DFT results

At the B3LYP-D4/C-PCM level, the aqueous cleavage of the In-O bond of In(OH)2(H2O)-OIn(OH)2(H2O) (a cluster model of In2O3) by NH2OH (by its O) (3 further explicit waters, etchant at 1 mol/L, a path on which the metal first binds the new group) (remark: this method missed its lab check; the metal has fewer neighbors than in many solids, so may react far more easily than its film; the metal may hold too few waters; ωB97M-V's barriers on metals are below measured ones; forms with a further bridge, which can be much lower, were left out) shows a Gibbs free energy increase at 25 °C between the two points that define the ωB97M-V barrier of 56.9 kJ mol⁻¹.
According to B3LYP-D4/C-PCM, the breaking of the Ge-Si bond in a cluster model of SiGe, Ge(SiH3)(OH)2-SiH3, on reaction with HF in the aqueous phase (with 6 extra explicit water molecules and 1 M etchant, via an associative route) (remark: this method missed its lab check; ωB97M-V's barriers for Ge and SiGe are far above those from measured etch rates) has a Gibbs free energy increase at 25 °C between the two points that define the ωB97M-V barrier of 152.6 kJ mol⁻¹.
According to B3LYP-D4/C-PCM, the aqueous cleavage of the Ge-Ge bond of GeH2(GeH3)-GeH3 (a cluster model of germanium) by HF (2 further explicit waters, etchant at 1 mol/L, direct path with no adduct) (remark: this method missed its lab check; ωB97M-V's barriers for Ge and SiGe are far above those from measured etch rates) has a Gibbs free energy increase at 25 °C between the two points that define the ωB97M-V barrier of 182.6 kJ mol⁻¹.
According to B3LYP-D4/C-PCM, aqueous Si-O scission with HF2⁻ as the etching species (SiH2(GeH3)-OH cluster for SiGe) (with 3 extra explicit water molecules and 1 M etchant, via an associative route) (remark: this method missed its lab check; rough, as its top isn't a saddle) has a Gibbs free energy increase at 25 °C between the two points that define the ωB97M-V barrier of 53.6 kJ mol⁻¹.
At the B3LYP-D4/C-PCM level, the oxidation of the Si-Si linkage in SiH2(SiH3)-SiH3 (a molecular model of silicon) in aqueous media with H2O2 as the oxidant (with 4 extra water molecules treated explicitly, 1 mol L⁻¹ etchant, oxidation via a multistep mechanism) (remark: this method missed its lab check) shows a Gibbs free energy increase at 25 °C between the two points that define the ωB97M-V barrier of 119.4 kJ mol⁻¹.
At the B3LYP-D4/C-PCM level, the breaking of the Si-N bond in a cluster model of SiBN, SiF3-NHBH2, on reaction with H3PO4 in the aqueous phase (with 3 extra explicit water molecules and 1 M etchant, via an associative route) (remark: this method missed its lab check; ωB97M-V's Si-N barriers are far below those from measured etch rates) shows a Gibbs free energy increase at 25 °C between the two points that define the ωB97M-V barrier of 51.1 kJ mol⁻¹.
At the B3LYP-D4/C-PCM level, the oxidative attack of HO2⁻ on the Si–Si bond of the Si(SiH3)F2–SiH3 cluster model of Si in water (with 6 extra water molecules treated explicitly, 1 mol L⁻¹ etchant, oxidation via a multistep mechanism) (remark: this method missed its lab check; another of the molecules may react from a side branch more easily) shows a Gibbs free energy increase at 25 °C between the two points that define the ωB97M-V barrier of 18.5 kJ mol⁻¹.
At the B3LYP-D4/C-PCM level, the aqueous cleavage of the Ga-O bond of Ga(OH)2(H2O)-OSi(OH)3 (a cluster model of a silicate of Ga) by H2O2 (keeping its O-O bond) (3 further explicit waters, etchant at 1 mol/L, a path on which the metal first binds the new group) (remark: this method missed its lab check; the metal has fewer neighbors than in many solids, so may react far more easily than its film; the metal may hold too few waters; ωB97M-V's barriers on metals are below measured ones; forms with a further bridge, which can be much lower, were left out) shows a Gibbs free energy increase at 25 °C between the two points that define the ωB97M-V barrier of 56.2 kJ mol⁻¹.
At the B3LYP-D4/C-PCM level, the aqueous reaction of water with the AlN model cluster Al(OH)2(H2O)-NH2 that breaks the Al–N bond (hydrolysis in pure water, 3 additional explicit water molecules) (remark: this method missed its lab check; the metal has fewer neighbors than in many solids, so may react far more easily than its film; the metal may hold too few waters; ωB97M-V's barriers on metals are below measured ones) shows a Gibbs free energy increase at 25 °C between the two points that define the ωB97M-V barrier of 33.4 kJ mol⁻¹.
According to B3LYP-D4/C-PCM, Ta–O scission by 2 HF(aq) in the TaO(OH)2-OTaO(OH)2 cluster representing Ta2O5 (via initial addition of the incoming ligand to the metal, 1 M etchant as a preformed complex, 3 added explicit waters) (remark: this method missed its lab check; rough, as its top isn't a saddle; the metal has fewer neighbors than in many solids, so may react far more easily than its film; the metal may hold too few waters; ωB97M-V's barriers on metals are below measured ones; forms with a further bridge, which can be much lower, were left out) has a Gibbs free energy increase at 25 °C between the two points that define the ωB97M-V barrier of 62.0 kJ mol⁻¹.
According to B3LYP-D4/C-PCM, the aqueous cleavage of the Si-N bond of Si(NH2)2(OH)-NHSiH3 (a cluster model of silicon nitride) by HF (no further explicit waters, etchant at 1 mol/L, associative path) (remark: this method missed its lab check; probably overstates the barrier, as another protonated group would leave first; ωB97M-V's Si-N barriers are far below those from measured etch rates) has a Gibbs free energy increase at 25 °C between the two points that define the ωB97M-V barrier of 112.3 kJ mol⁻¹.
At the B3LYP-D4/C-PCM level, the aqueous cleavage of the Si-N bond of Si(CH2SiH3)(OH)2-NHSiH3 (a cluster model of SiCN) by HO2⁻ (keeping its O-O bond) (3 further explicit waters, etchant at 1 mol/L, associative path) (remark: this method missed its lab check; ωB97M-V's Si-N barriers are far below those from measured etch rates) shows a Gibbs free energy increase at 25 °C between the two points that define the ωB97M-V barrier of 76.1 kJ mol⁻¹.
At the B3LYP-D4/C-PCM level, the aqueous cleavage of the Ge-Si bond of Ge(OH)-Si at a corner of a ten-atom cage cut from silicon and capped with H, as on a (111) face, with Si elsewhere (a cluster model of SiGe) by HF2⁻ (with 3 extra water molecules treated explicitly, 1 mol L⁻¹ etchant, direct pathway involving no adduct) (remark: this method missed its lab check; a lower path may exist; ωB97M-V's barriers for Ge and SiGe are far above those from measured etch rates) shows a Gibbs free energy increase at 25 °C between the two points that define the ωB97M-V barrier of 149.3 kJ mol⁻¹.
According to B3LYP-D4/C-PCM, the aqueous reaction of water with the SiO2 model cluster Si(OSiH3)(OH)2-OSiH3 that breaks the Si–O bond (1 further explicit water, in pure water, associative path) (remark: this method missed its lab check) has a Gibbs free energy increase at 25 °C between the two points that define the ωB97M-V barrier of 121.8 kJ mol⁻¹.
According to B3LYP-D4/C-PCM, the Ge(SiH3)(OH)F-SiH3 + H2O2 reaction in water (Ge–Si bond oxidation, cluster model of SiGe) (with 3 extra water molecules treated explicitly, 1 mol L⁻¹ etchant, oxidation via a multistep mechanism) (remark: this method missed its lab check; rough, as its top isn't a saddle; ωB97M-V's barriers for Ge and SiGe are far above those from measured etch rates) has a Gibbs free energy increase at 25 °C between the two points that define the ωB97M-V barrier of 69.4 kJ mol⁻¹.
At the B3LYP-D4/C-PCM level, the aqueous cleavage of the Si-Si bond of Si(OH)-Si at a corner of a ten-atom cage cut from silicon and capped with H, as on a (111) face (a cluster model of silicon) by OH⁻ with N(CH3)4⁺ (3 further explicit waters, etchant at 1 mol/L, its parts already together, direct path with no adduct) (remark: this method missed its lab check; a lower path may exist) shows a Gibbs free energy increase at 25 °C between the two points that define the ωB97M-V barrier of 83.2 kJ mol⁻¹.
According to B3LYP-D4/C-PCM, the Si-Si bond-cleavage reaction of Si(OH)3-SiH2BH3⁻ with OH⁻ in aqueous medium (B-doped Si cluster model) (with 3 extra explicit water molecules and 1 M etchant, via an associative route) (remark: this method missed its lab check; continuum solvation is poor at so high a charge) has a Gibbs free energy increase at 25 °C between the two points that define the ωB97M-V barrier of 108.0 kJ mol⁻¹.
According to B3LYP-D4/C-PCM, the aqueous cleavage of the Si-O bond of Si(OH)2-O in the ring Si(OH)2O(SiH2O)3 (a cluster model of SiO2) by two HF (microsolvated by 3 additional H2O, c(preassociated etchant) = 1 mol/L, associative path) (remark: this method missed its lab check) has a Gibbs free energy increase at 25 °C between the two points that define the ωB97M-V barrier of 59.3 kJ mol⁻¹.
According to B3LYP-D4/C-PCM, HF2⁻ attack on Si(SiH3)3–Br (molecular model of silicon after a halogen etch) in water with rupture of the Si–Br bond (with 4 extra explicit water molecules and 1 M etchant, via an associative route) (remark: this method missed its lab check; rough, as its top isn't a saddle) has a Gibbs free energy increase at 25 °C between the two points that define the ωB97M-V barrier of 30.8 kJ mol⁻¹.
According to B3LYP-D4/C-PCM, the hydrolytic ring opening of the silicon nitride model cluster Si(NH2)2NH(SiH2NH)3 at the Si–N bond of Si(NH2)2-NH with H3PO4 assistance in aqueous solution (with 3 extra explicit water molecules and 1 M etchant, via an associative route) (remark: this method missed its lab check; probably overstates the barrier, as another protonated group would leave first; another path, with a much lower barrier, may be taken instead; ωB97M-V's Si-N barriers are far below those from measured etch rates) has a Gibbs free energy increase at 25 °C between the two points that define the ωB97M-V barrier of 70.4 kJ mol⁻¹.
According to B3LYP-D4/C-PCM, the rupture of the Al–O linkage of Al(OH)2(H2O)–OSi(OH)3 (a molecular model of aluminum silicate) on reaction with HCl in water (via initial addition of the incoming ligand to the metal, 1 M etchant as a preformed complex, 3 added explicit waters) (remark: this method missed its lab check; the metal has fewer neighbors than in many solids, so may react far more easily than its film; the metal may hold too few waters; ωB97M-V's barriers on metals are below measured ones; forms with a further bridge, which can be much lower, were left out) has a Gibbs free energy increase at 25 °C between the two points that define the ωB97M-V barrier of 49.2 kJ mol⁻¹.
According to B3LYP-D4/C-PCM, H3O⁺-mediated Si–O bond hydrolysis in SiF3–OSi(OH)3 (SiO2 cluster model) in aqueous solution (no further explicit solvent waters, etchant at 1 M, associative pathway) (remark: this method missed its lab check; with so few waters the barrier may be far off) has a Gibbs free energy increase at 25 °C between the two points that define the ωB97M-V barrier of 114.1 kJ mol⁻¹.
According to B3LYP-D4/C-PCM, the breaking of the Zn-S bond in a cluster model of ZnS, Zn(OH)(H2O)2-SH, on reaction with HCl in the aqueous phase (via initial addition of the incoming ligand to the metal, 1 M etchant as a preformed complex, 3 added explicit waters) (remark: this method missed its lab check; the metal has fewer neighbors than in many solids, so may react far more easily than its film; the metal may hold too few waters; ωB97M-V's barriers on metals are below measured ones) has a Gibbs free energy increase at 25 °C between the two points that define the ωB97M-V barrier of 66.3 kJ mol⁻¹.
At the B3LYP-D4/C-PCM level, the aqueous oxidation of the Si-P bond of SiH2(OH)-PH2 (a cluster model of phosphorus-doped silicon) by H2O2 with F⁻ (+3 explicit H2O, [preassociated etchant] = 1 M, stepwise oxidation) (remark: this method missed its lab check) shows a Gibbs free energy increase at 25 °C between the two points that define the ωB97M-V barrier of 70.3 kJ mol⁻¹.
At the B3LYP-D4/C-PCM level, the cleavage of the Mo–O bond by aqueous F⁻ in the MoO2(OH)-OMoO2OH cluster model of MoO3 (pathway with the entering group first bound to the metal, at 1 M etchant with 2 more explicit waters) (remark: this method missed its lab check; the metal has fewer neighbors than in many solids, so may react far more easily than its film; the metal may hold too few waters; ωB97M-V's barriers on metals are below measured ones; forms with a further bridge, which can be much lower, were left out) shows a Gibbs free energy increase at 25 °C between the two points that define the ωB97M-V barrier of 29.9 kJ mol⁻¹.
At the B3LYP-D4/C-PCM level, aqueous-phase oxidation by H2O2 of the Si-H bond in silicon modeled as a Si(SiH3)3-H cluster (multistep oxidation, 1 extra explicit water, 1 M etchant) (remark: this method missed its lab check) shows a Gibbs free energy increase at 25 °C between the two points that define the ωB97M-V barrier of 155.5 kJ mol⁻¹.
At the B3LYP-D4/C-PCM level, the SiH(OH)2-GeH3 + H2SO5 reaction in water (Si–Ge bond oxidation, cluster model of SiGe) (+3 explicit H2O, [preassociated etchant] = 1 M, stepwise oxidation) (remark: this method missed its lab check; ωB97M-V's barriers for Ge and SiGe are far above those from measured etch rates) shows a Gibbs free energy increase at 25 °C between the two points that define the ωB97M-V barrier of 52.0 kJ mol⁻¹.
At the B3LYP-D4/C-PCM level, the aqueous cleavage of the Ge-O bond of Ge(OH)3-OGe(OH)3 (a cluster model of GeO2) by OH⁻ (4 further explicit waters, etchant at 1 mol/L, associative path) (remark: this method missed its lab check) shows a Gibbs free energy increase at 25 °C between the two points that define the ωB97M-V barrier of 28.6 kJ mol⁻¹.
At the B3LYP-D4/C-PCM level, aqueous Ta-O scission with OH⁻ as the etching species (TaO(OH)2-OTaO(OH)2 cluster for Ta2O5) (1 M etchant, +4 explicit H2O, hydrolytic cleavage) (remark: this method missed its lab check; the metal has fewer neighbors than in many solids, so may react far more easily than its film; the metal may hold too few waters; ωB97M-V's barriers on metals are below measured ones; forms with a further bridge, which can be much lower, were left out) shows a Gibbs free energy increase at 25 °C between the two points that define the ωB97M-V barrier of 55.9 kJ mol⁻¹.
According to B3LYP-D4/C-PCM, the oxidative attack of HO2⁻ on the Si–Si bond of the SiF3–SiH2F cluster model of Si in water (with 3 extra water molecules treated explicitly, 1 mol L⁻¹ etchant, oxidation via a multistep mechanism) (remark: this method missed its lab check) has a Gibbs free energy increase at 25 °C between the two points that define the ωB97M-V barrier of 53.0 kJ mol⁻¹.
At the B3LYP-D4/C-PCM level, breaking of the Si-O bond of Si(OH)3-OGe(OH)3 by water with NH3 helping, in aqueous solution, a cluster model of SiGe's oxide (with 3 extra explicit water molecules and 1 M etchant, via an associative route) (remark: this method missed its lab check) shows a Gibbs free energy increase at 25 °C between the two points that define the ωB97M-V barrier of 74.7 kJ mol⁻¹.
At the B3LYP-D4/C-PCM level, the cleavage of the Si–Si bond in the Si cluster model SiH(SiH3)2-SiH3 by aqueous HF2⁻ (+1 explicit H2O, [etchant] = 1 M, associative route) (remark: this method missed its lab check; rough, as its top isn't a saddle; with so few waters the barrier may be far off) shows a Gibbs free energy increase at 25 °C between the two points that define the ωB97M-V barrier of 137.3 kJ mol⁻¹.